Simulation summary

RPBE + harmonic transition-state theory on rescaled r²SCAN geometries and vibrations gives C migration by the interstitial mechanism in AuAl2 [Fm-3m] (remark: not checked against measurements) a log10 diffusivity (m²/s, T = 100 °C) of -16.0, a log10 diffusivity (m²/s, T = 400 °C) of -11.3, a log10 diffusivity (m²/s, T = 800 °C) of -9.2, an apparent activation energy of the diffusion coefficient at 400 °C of 0.77 eV and a log10 of the diffusion pre-exponential factor D0 (m²/s) at 400 °C of -5.6.
RPBE + harmonic transition-state theory on rescaled r²SCAN geometries and vibrations gives P hopping between interstitial positions in Ir [Fm-3m, #225] (remark: not checked against measurements; the small cell strains the interstitial, raising its energy; the small cell strains the saddle, raising its energy; most of the impurity would be trapped at vacancies, so a measured diffusivity would be lower) a log10 diffusivity (m²/s, T = 100 °C) of -35.0, a log10 diffusivity (m²/s, T = 400 °C) of -22.1, a log10 diffusivity (m²/s, T = 800 °C) of -16.2, an apparent activation energy of the diffusion coefficient at 400 °C of 2.14 eV and a log10 of the diffusion pre-exponential factor D0 (m²/s) at 400 °C of -6.1.
PBEsol + harmonic transition-state theory on rescaled r²SCAN geometries and vibrations predicts that H hopping between interstitial positions in Ru [P63/mmc, #194] (parallel to [001] (direction of maximum diffusivity), quantum tunneling not included) (remark: the same calculation in r2SCAN missed its lab check on activation energies) has a log10 diffusivity (m²/s, T = 100 °C) of -14.9, a log10 diffusivity (m²/s, T = 400 °C) of -11.0, a log10 diffusivity (m²/s, T = 800 °C) of -9.2, an apparent activation energy of the diffusion coefficient at 400 °C of 0.63 eV and a log10 of the diffusion pre-exponential factor D0 (m²/s) at 400 °C of -6.2.
RPBE + harmonic transition-state theory on rescaled r²SCAN geometries and vibrations gives H hopping between interstitial positions in IrSi [Pnma, #62] (parallel to [010] (direction of maximum diffusivity), quantum tunneling not included) (remark: not checked against measurements) a log10 diffusivity (m²/s, T = 100 °C) of -12.1, a log10 diffusivity (m²/s, T = 400 °C) of -9.6, a log10 diffusivity (m²/s, T = 800 °C) of -8.4, an apparent activation energy of the diffusion coefficient at 400 °C of 0.41 eV and a log10 of the diffusion pre-exponential factor D0 (m²/s) at 400 °C of -6.5.
r²SCAN+rVV10 + harmonic transition-state theory on rescaled r²SCAN geometries and vibrations predicts that H hopping between interstitial positions in TiSi [Pnma, #62] (parallel to [010] (direction of maximum diffusivity), quantum tunneling not included) (remark: not checked against measurements) has a log10 diffusivity (m²/s, T = 100 °C) of -15.4, a log10 diffusivity (m²/s, T = 400 °C) of -11.2, a log10 diffusivity (m²/s, T = 800 °C) of -9.2, an apparent activation energy of the diffusion coefficient at 400 °C of 0.70 eV and a log10 of the diffusion pre-exponential factor D0 (m²/s) at 400 °C of -5.9.
PBEsol + harmonic transition-state theory on rescaled r²SCAN geometries and vibrations gives Cl hopping between interstitial positions in RuAl [Pm-3m, #221] (remark: not checked against measurements; the small cell strains the saddle, raising its energy; most of the impurity would be trapped at vacancies, so a measured diffusivity would be lower) a log10 diffusivity (m²/s, T = 100 °C) of -25.2, a log10 diffusivity (m²/s, T = 400 °C) of -16.7, a log10 diffusivity (m²/s, T = 800 °C) of -12.8, an apparent activation energy of the diffusion coefficient at 400 °C of 1.40 eV and a log10 of the diffusion pre-exponential factor D0 (m²/s) at 400 °C of -6.3.
PBEsol + harmonic transition-state theory on rescaled r²SCAN geometries and vibrations predicts that a single H atom inserted into amorphous Mo2C (averaged over the simulated samples, no tunneling contribution) (remark: not checked against measurements; for H in metallic glasses such barriers are mostly above the measured ones; a learned potential made the glass; may be off by several orders of magnitude) has a log₁₀[D(25 °C)/(m²/s)] of -20.0, a log₁₀[D(100 °C)/(m²/s)] of -17.3 and a log₁₀[D(400 °C)/(m²/s)] of -12.5.
RPBE + harmonic transition-state theory on rescaled r²SCAN geometries and vibrations predicts that an extra H atom in amorphous Ru50Ta50 (mean over cells, no tunneling) (remark: the same calculation in r2SCAN missed its lab check on diffusion barriers; for H in metallic glasses such barriers are mostly above the measured ones; a learned potential made the glass; may be off by several orders of magnitude) has a log₁₀[D(25 °C)/(m²/s)] of -15.2, a log₁₀[D(100 °C)/(m²/s)] of -13.4 and a log₁₀[D(400 °C)/(m²/s)] of -10.3.